VOsSi (space group Pnma)
functional: r2SCAN
maximum local moment m_max: 1.24 μB
μ_0M_s: 0.00 T
magnitude of the spin polarization at the Fermi level: 0.0 %
energetic preference for ferromagnetism over the lowest-lying alternative ordering: -43.7 meV per magnetic atom

Li3NbO4 (space group P63mc)
functional: PBEsol
calculated smallest valence-to-conduction band separation at the same k-point: 5.35 eV

AcCuNb₂O₇ (space group Amm2)
functional: HSE06
calculated smallest valence-to-conduction band separation at the same k-point: 1.02 eV

Sc₃CoNi₂Bi₃ (space group Imm2)
functional: r2SCAN
crystallographic density D_x: 8.63 g/cm³
E_hull (compound itself excluded from the hull): 73 meV atom⁻¹
cohesive energy: 4.25 eV per atom
D(E_F): 0.35 per eV per atom

La₃O₄ (space group P3̄m1)
functional: r2SCAN
formation enthalpy: -3.5 eV per atom

PbS (space group P63/mmc)
functional: HSE06
calculated smallest valence-to-conduction band separation at the same k-point: 0.50 eV
observed: PbS (rocksalt, Fm-3m): smallest direct gap 0.41 eV (300 K, direct)

RbKFe₂F₆ (space group I422), transition: Néel
functional: r²SCAN linear response, mean field
mean-field T_N from linear-response exchange constants: 187 K

Be₂(BO₃)(HF₂) (space group C2)
functional: HSE06
net magnetization: 0.0 μB/atom

BaGd2PdO5 (space group P4/mbm)
functional: r2SCAN
maximum local moment m_max: 6.84 μB
μ_0M_s: 0.00 T
energetic preference for ferromagnetism over the lowest-lying alternative ordering: -3 meV per magnetic atom

BaN2 (space group I4/mmm)
functional: r2SCAN
crystallographic density D_x: 4.90 g/cm³
cohesive energy: 4.55 eV per atom
D(E_F): 0.086 per eV per atom

paraelectric SbSI (space group Pnma)
functional: HSEsol
formation enthalpy: -0.3 eV per atom
observed: SbSI (phase not stated): formation enthalpy -25.4 kcal/mol (vapour pressure measurement)

CuMn₂O₄ (space group I4₁/a)
functional: r²SCAN+U
crystallographic density D_x: 5.35 g/cm³
D(E_F): 0.46 per eV per atom
observed: CuMn2O4 (Fd-3m): density 5.01 g/cm³